Q: What does DFT-HSE06 give for a neutral Co-on-Ag antisite in NbCo4Ag (space group F-43m) (24-atom cell, from the pure elements) (remark: doubtful: it includes the strain energy of another functional's geometry)?
A: The defect formation energy is -1.10 eV.

Q: What does PET-OMAD-S (machine-learned potential) give for LaPd2Ga2 (space group P4/nmm, no. 129) (remark: doubtful: it relaxed to a cell whose proportions differ from the given one's by over 8%)?
A: The energy of formation is -0.81 eV per atom.